Computed values

At the r2SCAN+rVV10 level, the tetragonal Sn(110)/hexagonal Hf$_5$Si$_3$(10$\bar{1}$0) interface shows an interfacial work of separation of 2.75 J m-2, a minimum distance across the interface d$_{min}$ of 2.68 angstrom and a contact potential difference Φ(Sn) − Φ(Hf$_5$Si$_3$) of 0.718 eV. According to r2SCAN+rVV10, the cubic SrTl(110)/fcc Cu(110) interface, fit 2 has an interfacial work of separation of 1.97 J m-2, a minimum distance across the interface d$_{min}$ of 2.59 angstrom and a contact potential difference Φ(SrTl) − Φ(Cu) of -1.33 eV. According to r2SCAN+rVV10, the monoclinic Nb$_2$Se(001)/sillenite Bi$_{12}$GeO$_{20}$(110) interface has a minimum distance across the interface d$_{min}$ of 1.85 angstrom and an interfacial dipole shift of 0.514 eV. At the r2SCAN+rVV10 with HSE06 band edges level, the rhombohedral MgCN$_2$(11$\bar{2}$0)/orthorhombic GeS(100) interface shows a band offset VBM(MgCN$_2$) − VBM(GeS) of -0.716 eV and a band offset CBM(MgCN$_2$) − CBM(GeS) of 2.62 eV. At the r2SCAN+rVV10 level, the L12 NbIr$_3$(110)/monoclinic Cu$_2$GeSe$_3$(010) interface shows a minimum distance across the interface d$_{min}$ of 2.40 angstrom and an interfacial dipole shift of -0.216 eV. According to r2SCAN+rVV10, the perovskite Ti$_3$AlC(100)/tetragonal BiOCl(001) interface has a minimum distance across the interface d$_{min}$ of 2.48 angstrom and an interfacial dipole shift of -0.968 eV. According to r2SCAN+rVV10, the palmierite-type Ba$_3$V$_2$O$_8$(0001)/trigonal HfS$_2$(0001) interface has an interfacial work of separation of 0.274 J m-2, a minimum distance across the interface d$_{min}$ of 3.30 angstrom and an interfacial dipole shift of -0.849 eV. At the r2SCAN meta-GGA level, ZnTi3B4 (Pmmm, #47) shows an average volume per atom of 10.1 A^3/atom. According to r2SCAN+rVV10 with HSE06 band edges, the α-AlAsO$_4$(0001)/trigonal Er$_2$O$_2$Se(0001) interface (remark: 4f levels left out) has a band offset VBM(AlAsO$_4$) − VBM(Er$_2$O$_2$Se) of -4.36 eV and a band offset CBM(AlAsO$_4$) − CBM(Er$_2$O$_2$Se) of -1.10 eV. At the r2SCAN+rVV10 with HSE06 band edges level, P-6m2 GaSe(0001) on R-3m NaScO2(10-14), fit 2 shows a band offset VBM(GaSe) − VBM(NaScO$_2$) of 0.783 eV and a band offset CBM(GaSe) − CBM(NaScO$_2$) of -3.22 eV. According to r2SCAN+rVV10 with HSE06 band edges, the hexagonal WS$_2$(0001)/orthorhombic GeS(100) interface has a band offset VBM(WS$_2$) − VBM(GeS) of -0.296 eV and a band offset CBM(WS$_2$) − CBM(GeS) of -0.481 eV. According to r2SCAN meta-GGA, Cu$_2$HfIn (No. 225) (partner: Zn(0001), face: (1 1 0)) has a r²SCAN adhesion energy per unit area on zinc (0001) of 1.56 J m-2, a ratio of work of adhesion to work of cohesion for the interface with Zn(0001) (DFT-r2SCAN) of 2.004 and an interface energy γ$_{int}$ with the (0001) face of zinc from r²SCAN of 0.40 J m-2. According to r2SCAN meta-GGA, YO (Fm-3m) has a theoretical density of 6.32 g/cc, a ΔE vs. competing phases of 233 meV atom⁻¹, an E$_{coh}$ of 6.47 eV/atom and a DOS at the Fermi level of 0.39 per eV per atom. According to r2SCAN+rVV10, the hexagonal YB$_2$(10$\bar{1}$1)/ferroelectric orthorhombic ZrO$_2$(100) interface (remark: this method failed a lab check: work of separation) has an interfacial work of separation of 1.68 J m-2. At the r2SCAN+rVV10 level, the orthorhombic AuSn$_4$(110)/rhombohedral KPrTe$_2$(10$\bar{1}$4) interface (remark: this method failed a lab check: work of separation) shows an interfacial work of separation of 0.527 J m-2. At the DFT (PBEsol) level, Sr2PdSn6 (Cmce) shows an average volume per atom of 27.6 A^3/atom. According to r2SCAN+rVV10, I-42d MgGeAs2(001) on Fm-3m BaO(100) has an interfacial work of separation of 0.789 J m-2, a minimum distance across the interface d$_{min}$ of 1.88 angstrom and an interfacial dipole shift of 2.87 eV. At the r2SCAN+rVV10 with HSE06 band edges level, the rhombohedral ScAlCO(01$\bar{1}$2)/hexagonal WSe$_2$(0001) interface shows a band offset VBM(ScAlCO) − VBM(WSe$_2$) of 1.16 eV and a band offset CBM(ScAlCO) − CBM(WSe$_2$) of 0.909 eV. At the r2SCAN+rVV10 level, the L12 CuAu$_3$(111)/SiO$_2$(101) [P4$_1$2$_1$2] interface shows a minimum distance across the interface d$_{min}$ of 1.93 angstrom and an interfacial dipole shift of -2.44 eV. At the r2SCAN+rVV10 level, the orthorhombic Ag$_3$Sn(100)/hexagonal AlN(10$\bar{1}$0) interface shows a minimum distance across the interface d$_{min}$ of 2.21 angstrom and an interfacial dipole shift of 0.320 eV. At the r2SCAN+rVV10 level, the defect chalcopyrite ZnAl$_2$Te$_4$(001)/cubic BaSnO$_3$(100) interface, fit 2 shows an interfacial work of separation of 1.72 J m-2, a minimum distance across the interface d$_{min}$ of 1.84 angstrom and an interfacial dipole shift of 1.26 eV. At the r2SCAN+rVV10 level, P-4m2 CdZnTe2(001) [zincblende (100)] on Fm-3m MgO(100) shows an interfacial work of separation of 0.417 J m-2, a minimum distance across the interface d$_{min}$ of 1.99 angstrom and an interfacial dipole shift of 1.15 eV. At the r2SCAN+rVV10 level, the C49 ZrSi$_2$(021)/orthorhombic Sc$_2$S$_3$(001) interface, fit 2 shows a minimum distance across the interface d$_{min}$ of 2.25 angstrom and an interfacial dipole shift of 0.594 eV. At the r2SCAN+rVV10 level, the hexagonal MoSe$_2$(0001)/rock-salt LiI(100) interface shows an interfacial work of separation of 0.238 J m-2, a minimum distance across the interface d$_{min}$ of 3.83 angstrom and an interfacial dipole shift of 0.197 eV.